First-principles data

At the DFT (r2SCAN) level, substitutional Sn (Si site) at the (110) twin boundary of NiSi in the MnP structure (1.47 solute atoms per nm²) (remark: not checked against measurements) shows a minimum E_seg with respect to an equivalent bulk NiSi site (negative if bound) of -0.12 eV.
According to PBE0-D3(BJ), gaseous Ta(OMe)5 has a d_min(Ta-O), central atom to ligand of 1.887 Å, a longest Ta–O coordination distance at the Ta center of 1.918 Å, a partial charge on the central Ta from IAO population analysis of 1.85 e and a q(Ta) of the central atom from Bader analysis of 3.02 e.